At the rSCAN level, a neutral phosphorus vacancy defect (site 1 of 2) in B₃P₂Sb (No. 156) (24-atom supercell, elemental reference states) (remark: doubtful: it includes the strain energy of another functional's geometry) shows an E_form of 4.07 eV.

At the DFT (PBEsol) level, a neutral tantalum vacancy defect in CN₂Ta₆ (No. 149) (27-atom supercell, elemental reference states) shows an E_form of 3.87 eV.